Calculated properties

In-for-Si substitution near the Si3N4/Si(001) interface, 3.9 Å into the Si from interface 1 by DFT-HSE06 (remark: one site in one model; shallow levels aren't counted) → equilibrium trap charge state with E_F at E_v of Si 1 e, stable charge state at the Si CBM -1 e
B on Si's site near the interface of SiO2 on Si(001) (model 2), 0.6 Å into the amorphous SiO2 from interface 1 by DFT-HSE06 (remark: one site in one model; shallow levels aren't counted) → equilibrium trap charge state with E_F at E_v of Si 1 e, stable charge state at the Si CBM -1 e